Crystal; Symmetry; Case; Method; Remark; Result
Cu₅Co; Cmmm; -; r2SCAN+rVV10; -; ΔHf 0.1 eV/atom
HgZnBe₂S₄; P4̄2m; -; r2SCAN; without LO-TO splitting; highest-frequency Γ mode without LO–TO splitting 536 1/cm
HfZr2NbN4; Pmmm; -; SevenNet-0 (machine-learned potential); -; mean atomic volume 12 Å³/atom
Ti₃NbSi₂Ge₂; Pmmm; -; r2SCAN; -; density of states within about 0.2 eV of the Fermi energy 0.548 states/eV per atom
PdV₂; Fmmm; -; rSCAN; doubtful: it includes the strain energy of another functional's geometry; energy relative to the P4/nmm phase 38.96 meV per atom
SnZn₂Cs₄Si; Amm2; -; OFR2; -; ΔHf -0.1 eV/atom
CuZn2Ge; P63/mmc; -; HSE06; -; ΔHf 0.1 eV/atom
In5Al3P8; Cm; -; r2SCAN; -; ΔHf -0.5 eV/atom
Mo₄Si₂CN; P3̄m1; -; LDA; -; density of states within about 0.2 eV of the Fermi energy 0.822 states/eV per atom
Tl₃NaBr₄; Cmmm; -; PBEsol; -; "average ε∞ 4.786; directionally averaged long-wavelength refractive index 2.188"
Sn₂LiAgBr₆; R3; using the NaLiSn₂Br₆ cell parameters; DD-RSH-CAM; -; theoretical smallest valence-to-conduction band gap at the same k-point 4.617 eV
TiSi5Mo2Ru4; I4/mmm; -; rMS-RPBEl; -; density of states within about 0.4 eV of the Fermi energy 0.492 states/eV per atom